DFT results

| formula | case | theory | remark | quadrupole coupling C_Q of ¹⁷O [MHz] | field-gradient asymmetry η |
|---|---|---|---|---|---|
| non-crystalline InGaZnO₄ | O atom (bonded to 2 Ga and 1 Zn; 3.67 Å from the defect) at interstitial H (charge -1; as a hydroxyl; nearest metals Ga at 2.2 Å, Zn at 2.3 Å, Ga at 2.7 Å, Ga at 2.7 Å and In at 3.0 Å) | r2SCAN meta-GGA | such values missed their lab check; a learned potential made the glass; metals trap two of the electrons, and in HSE06 such forms are almost never as stable as charge +1 | 4.25 | 0.62 |